Calculated properties

According to r2SCAN+rVV10, C28H34CoN4O12 [P-1] has a Curie Weiss temperature of -0.37 K.
According to r²SCAN, YCuW2O8 [P2/c] has an electrons per atom (filled shells, Y 4d) of 1.1, a band centre from the valence band top (filled shells, Y 4d) of -5.73 eV, an electrons per atom (filled shells, Cu 3d) of 9.7, a band centre from the valence band top (filled shells, Cu 3d) of -0.79 eV, an electrons per atom (filled shells, W 5d) of 3.1 and a band centre from the valence band top (filled shells, W 5d) of -6.64 eV.